Relaxed structures from a DFT study of these cases:
- cleavage on the (100) plane of BaSnO3 (Pm-3m); cubic perovskite structure
- the (100) surface of BaSnO3 (Pm-3m); cubic perovskite structure, cut between atomic planes 2.07 Å apart, with Ba and O outermost on one side and Sn and O on the other

They can include metastable forms, forms that only their symmetry keeps from distorting, and reference structures, such as a clean host or a free molecule. Many lattices were held, and may come from another functional. Learned potentials proposed many of the starting structures, and made any amorphous part.

The crystal (BaSnO3), relaxed in r2SCAN with the lattice free:
{"group": "Pm-3m", "cell": {"a": 4.133}, "sites": [["Ba", "1a", 0, 0, 0], ["O", "3c", 0, 0.5, 0.5], ["Sn", "1b", 0.5, 0.5, 0.5]]}

A slab (4 Ba, 12 O and 4 Sn atoms), relaxed in r2SCAN with the first 5 atoms held:
20
Lattice="4.133 0 0 0 4.133 0 0 0 27" pbc="T T F"
Ba 0 0 12.45
O 2.067 2.067 12.45
O 2.067 0 14.516
O 0 2.067 14.516
Sn 2.067 2.067 14.516
O 2.067 0 6.282
O 0 2.067 6.282
Sn 2.067 2.067 6.297
Ba 0 0 8.271
O 2.067 2.067 8.32
O 2.067 0 10.384
O 0 2.067 10.384
Sn 2.067 2.067 10.389
Ba 0 0 16.558
O 2.067 2.067 16.58
O 2.067 0 18.635
O 0 2.067 18.635
Sn 2.067 2.067 18.662
Ba 0 0 20.572
O 2.067 2.067 20.7
